{"compound": "Ba2Ag3Ga", "space_group": "Imm2, orthorhombic", "method": "r²SCAN", "quadrupole coupling size (Ga) [MHz]": 15.3, "highest NQR line (Ga) [MHz]": 7.73}
{"compound": "TiPd9Zn2", "space_group": "P4/mmm, tetragonal", "method": "r²SCAN", "quadrupole coupling size (Zn) [MHz]": 1.06, "highest NQR line (Zn) [MHz]": 0.318}